Calculated properties

According to r2SCAN, ScCoIr2B2 (space group Cccm) (remark: doubtful: the cell and its end members may not have kept one structure) has an excess enthalpy over a mechanical mixture of P6/mmm ScIr3B2 and P6/mmm ScCo3B2 of -9.509 meV atom⁻¹.
At the PET-OMat-S (machine-learned potential) level, Sc2Co5IrB4 (space group Cmmm) (remark: doubtful: the cell and its end members may not have kept one structure) shows an excess enthalpy over a mechanical mixture of P6/mmm ScIr3B2 and P6/mmm ScCo3B2 of 1.011 meV atom⁻¹.